formula & symmetry & method & remark & result & measured \\
\hline
IrCaBa$_{3}$O$_{6}$ & R$\bar{3}$c & DFT (r2SCAN) & may be too low, without LO-TO splitting & maximum phonon frequency 584 cm^-1 & - \\
TaSr$_{5}$N$_{4}$F$_{2}$ & Amm2 & DFT (r2SCAN) & has imaginary modes; may be too low, without LO-TO splitting & maximum phonon frequency 794 cm^-1 & - \\
Chinese purple (CuBaSi$_{2}$O$_{6}$) & I4$_{1}$/acd & DFT (r2SCAN) & - & maximum phonon frequency 1112 cm^-1; highest zone-center longitudinal optical phonon frequency 1112 cm^-1; average phonon frequency 444 cm^-1; Debye temp. (from avg. phonon frequency) 851 K; maximum phonon gap width Δω$_{max}$ 104 cm^-1; zero-point vibrational energy (ZPVE) 82.5 meV/atom & - \\
CoHfAs & Pnma & DFT (r2SCAN) & may be too low, without LO-TO splitting & maximum phonon frequency 286 cm^-1 & - \\
AlTeS$_{3}$ & P2$_{1}$/c & r2SCAN+rVV10 & - & maximum phonon frequency 514 cm^-1; highest zone-center longitudinal optical phonon frequency 510 cm^-1; average phonon frequency 226 cm^-1; Debye temp. (from avg. phonon frequency) 433 K; maximum phonon gap width Δω$_{max}$ 69 cm^-1; zero-point vibrational energy (ZPVE) 41.9 meV/atom & - \\
SnSb$_{4}$Te$_{7}$ & P$\bar{3}$m1 & r2SCAN+rVV10 & may be too low, without LO-TO splitting & maximum phonon frequency 170 cm^-1 & - \\
ZrSeS & P3m1 & r2SCAN+rVV10 & - & maximum phonon frequency 327 cm^-1; highest zone-center longitudinal optical phonon frequency 326 cm^-1; average phonon frequency 184 cm^-1; Debye temp. (from avg. phonon frequency) 352 K; maximum phonon gap width Δω$_{max}$ 12 cm^-1; zero-point vibrational energy (ZPVE) 34.2 meV/atom & - \\
UCs$_{2}$O$_{2}$Se$_{2}$ & C2/m & r2SCAN+rVV10 & - & maximum phonon frequency 855 cm^-1; highest zone-center longitudinal optical phonon frequency 855 cm^-1; average phonon frequency 184 cm^-1; Debye temp. (from avg. phonon frequency) 353 K; maximum phonon gap width Δω$_{max}$ 446 cm^-1; zero-point vibrational energy (ZPVE) 34.2 meV/atom & - \\
C$_{4}$H$_{6}$ClN$_{3}$Zn & P2$_{1}$/c & r2SCAN+rVV10 & - & maximum phonon frequency 3140 cm^-1; average phonon frequency 1049 cm^-1; Debye temp. (from avg. phonon frequency) 2012 K; maximum phonon gap width Δω$_{max}$ 1465 cm^-1; zero-point vibrational energy (ZPVE) 195.1 meV/atom; specific heat at constant volume at 298 K 0.818 J/(g K) & - \\
V$_{4}$YLa$_{3}$O$_{16}$ & C222 & DFT (r2SCAN) & - & maximum phonon frequency 948 cm^-1; highest zone-center longitudinal optical phonon frequency 947 cm^-1; average phonon frequency 372 cm^-1; Debye temp. (from avg. phonon frequency) 714 K; maximum phonon gap width Δω$_{max}$ 260 cm^-1; zero-point vibrational energy (ZPVE) 69.2 meV/atom & - \\
γ-B & - & DFT (r2SCAN) & - & maximum phonon frequency 1186 cm^-1; average phonon frequency 695 cm^-1; Debye temp. (from avg. phonon frequency) 1334 K; maximum phonon gap width Δω$_{max}$ 139 cm^-1; zero-point vibrational energy (ZPVE) 129.3 meV/atom; specific heat at constant volume at 298 K 1.03 J/(g K) & B (phase not stated): Debye temperature = 1250 K (mean value) \\
RuMgNd$_{2}$O$_{6}$ & P2$_{1}$/c & DFT (r2SCAN) & - & maximum phonon frequency 693 cm^-1; highest zone-center longitudinal optical phonon frequency 693 cm^-1; average phonon frequency 331 cm^-1; Debye temp. (from avg. phonon frequency) 635 K; maximum phonon gap width Δω$_{max}$ 0 cm^-1; zero-point vibrational energy (ZPVE) 61.6 meV/atom & - \\
full-Heusler SnZrRu$_{2}$ & - & DFT (r2SCAN) & may be too low, without LO-TO splitting & maximum phonon frequency 279 cm^-1 & - \\
CdNa$_{6}$Cl$_{8}$ & Fm$\bar{3}$m & DFT (r2SCAN) & - & maximum phonon frequency 253 cm^-1; highest zone-center longitudinal optical phonon frequency 253 cm^-1; average phonon frequency 146 cm^-1; Debye temp. (from avg. phonon frequency) 280 K; maximum phonon gap width Δω$_{max}$ 0 cm^-1; zero-point vibrational energy (ZPVE) 27.2 meV/atom & - \\
In$_{2}$Pt & Fm$\bar{3}$m & DFT (r2SCAN) & - & maximum phonon frequency 167 cm^-1; average phonon frequency 110 cm^-1; Debye temp. (from avg. phonon frequency) 211 K; maximum phonon gap width Δω$_{max}$ 0 cm^-1; zero-point vibrational energy (ZPVE) 20.5 meV/atom; specific heat at constant volume at 298 K 0.172 J/(g K) & - \\
CuBF4 & P21/c & DFT (r2SCAN) & - & maximum phonon frequency 1224 cm^-1; highest zone-center longitudinal optical phonon frequency 1224 cm^-1; average phonon frequency 409 cm^-1; Debye temp. (from avg. phonon frequency) 785 K; maximum phonon gap width Δω$_{max}$ 210 cm^-1; zero-point vibrational energy (ZPVE) 76.1 meV/atom & - \\
Cd$_{4}$SeS$_{3}$ & Pmn2$_{1}$ & r2SCAN+rVV10 & - & maximum phonon frequency 299 cm^-1; highest zone-center longitudinal optical phonon frequency 299 cm^-1; average phonon frequency 162 cm^-1; Debye temp. (from avg. phonon frequency) 311 K; maximum phonon gap width Δω$_{max}$ 51 cm^-1; zero-point vibrational energy (ZPVE) 30.1 meV/atom & - \\
Al$_{2}$Ba$_{3}$As$_{4}$ & Pnma & r2SCAN+rVV10 & - & maximum phonon frequency 377 cm^-1; average phonon frequency 150 cm^-1; Debye temp. (from avg. phonon frequency) 289 K; maximum phonon gap width Δω$_{max}$ 46 cm^-1; zero-point vibrational energy (ZPVE) 28.0 meV/atom; specific heat at constant volume at 298 K 0.277 J/(g K) & - \\
La$_{6}$Sb$_{4}$O$_{12}$Te$_{3}$ & Fd$\bar{3}$m & DFT (r2SCAN) & - & maximum phonon frequency 639 cm^-1; average phonon frequency 246 cm^-1; Debye temp. (from avg. phonon frequency) 471 K; maximum phonon gap width Δω$_{max}$ 26 cm^-1; zero-point vibrational energy (ZPVE) 45.7 meV/atom; specific heat at constant volume at 298 K 0.284 J/(g K) & - \\
Mn2NbSe6 & C2/m & r2SCAN+rVV10 & - & maximum phonon frequency 280 cm^-1; average phonon frequency 150 cm^-1; Debye temp. (from avg. phonon frequency) 289 K; maximum phonon gap width Δω$_{max}$ 0 cm^-1; zero-point vibrational energy (ZPVE) 28.0 meV/atom; specific heat at constant volume at 298 K 0.315 J/(g K) & - \\
HfBaF$_{6}$ & Cmme & DFT (r2SCAN) & has imaginary modes & maximum phonon frequency 568 cm^-1 & - \\
Li$_{3}$BN$_{2}$ & P2$_{1}$/c & DFT (r2SCAN) & - & maximum phonon frequency 1822 cm^-1; highest zone-center longitudinal optical phonon frequency 1820 cm^-1; average phonon frequency 503 cm^-1; Debye temp. (from avg. phonon frequency) 964 K; maximum phonon gap width Δω$_{max}$ 633 cm^-1; zero-point vibrational energy (ZPVE) 93.5 meV/atom & - \\
Cu$_{2}$O$_{5}$S & C2/m & DFT (r2SCAN) & - & maximum phonon frequency 1257 cm^-1; highest zone-center longitudinal optical phonon frequency 1256 cm^-1 & - \\
Mg$_{2}$PSe & R3m & DFT (r2SCAN) & - & maximum phonon frequency 395 cm^-1; highest zone-center longitudinal optical phonon frequency 391 cm^-1; average phonon frequency 199 cm^-1; Debye temp. (from avg. phonon frequency) 382 K; maximum phonon gap width Δω$_{max}$ 0 cm^-1; zero-point vibrational energy (ZPVE) 37.1 meV/atom & - \\